Calculated properties

[r²SCAN] RbCuTe2Se2 (space group No. 19): ρ_calc = 4.98 g/cc, ΔE vs. competing phases = 24 meV per atom, cohesive energy of the solid = 2.84 eV per atom
[r2SCAN+rVV10] 1T-NiTe2 (space group P-3m1): ρ_calc = 7.68 g/cc, cohesive energy of the solid = 3.55 eV per atom, electronic DOS g(E_F) = 0.516 per eV per atom; vs experiment: density = 7.35 g/cm³ (melonite, specific gravity of mineral)
[r²SCAN] spinel V3O4: ρ_calc = 4.83 g/cc, ΔE vs. competing phases = 3 meV per atom, cohesive energy of the solid = 6.18 eV per atom
[r2SCAN+rVV10] Hg2GaTe3I (space group No. 4): ρ_calc = 6.82 g/cc, ΔE vs. competing phases = 32 meV per atom, cohesive energy of the solid = 2.21 eV per atom
[r2SCAN+rVV10] ScRhTe (space group No. 216): ρ_calc = 7.47 g/cc, ΔE vs. competing phases = -77 meV per atom, cohesive energy of the solid = 5.35 eV per atom
[r²SCAN] Cs3SrBiZrTe3 (space group No. 4): ρ_calc = 4.45 g/cc, ΔE vs. competing phases = 102 meV per atom, cohesive energy of the solid = 3.24 eV per atom
[r2SCAN+rVV10] Cs3In2Sb3 (space group Cmcm): ρ_calc = 4.65 g/cc, ΔE vs. competing phases = 63 meV per atom, cohesive energy of the solid = 2.50 eV per atom
[r²SCAN] Ni9In7Ga2 (space group P6/mmm): ρ_calc = 8.28 g/cc, ΔE vs. competing phases = 29 meV per atom, cohesive energy of the solid = 3.81 eV per atom, electronic DOS g(E_F) = 0.40 per eV per atom